Simulation summary

According to DFT-PBEsol, Zn2SnGeO6 (Ima2, orthorhombic) (remark: doubtful: it includes the strain energy of another functional's geometry) has an energy of mixing from ZnGeO3 and ZnSnO3 in the Ibam structure of -3.633 meV/atom.